DFT results

Task: estimate the SevenNet-0 (machine-learned potential) result for tetragonal Zr4TaC4 [I4/m].
Answer: lowest ω_opt(Γ) (< 0 if imaginary) 106.2 cm⁻¹

Task: estimate the PET-OMat-S (machine-learned potential) result for monoclinic Ba3Pd2Cu2 [C2/m].
Answer: lowest ω_opt(Γ) (< 0 if imaginary) 49.59 cm⁻¹

Task: estimate the PBEsol result for Sc2Pd2Ge [C2/c].
Answer: lowest ω_opt(Γ) (< 0 if imaginary) 84.21 cm⁻¹

Task: estimate the PET-OMat-S (machine-learned potential) result for monoclinic Cd3Zn2S3Te2 [Cm].
Answer: lowest ω_opt(Γ) (< 0 if imaginary) 37.12 cm⁻¹

Q: What does PET-MAD-S 1.6 (machine-learned potential) give for MgIr4 [I4/m]?
A: The lowest ω_opt(Γ) (< 0 if imaginary) is 130.2 cm⁻¹.

Task: estimate the PBEsol result for Co3Ga2 [P4/mmm].
Answer: lowest ω_opt(Γ) (< 0 if imaginary) 83.33 cm⁻¹

Task: estimate the PBEsol result for TaVCrC2 [R3m].
Answer: lowest ω_opt(Γ) (< 0 if imaginary) 128.7 cm⁻¹

Q: What does PET-OMat-S (machine-learned potential) give for monoclinic Ba4Sr2Ca3 [C2/m]?
A: The lowest ω_opt(Γ) (< 0 if imaginary) is 33.02 cm⁻¹.